First-principles data

[r2SCAN] ThCr2Si2-type BaZn2P2, arsenic on the phosphorus site (As(P)), 1-in-10 replacement (remark: doubtful: the average over energy may be far from the value at the Fermi level itself, and can even change the other way): near-Fermi-level density of states (DOS, window half-width ≈ 0.4 eV) = 0.043 states/eV per atom
[PBE+D3(BJ)] In2TeSe [R3m], 2D sheet, 2L (remark: doubtful): EA = 4.30 eV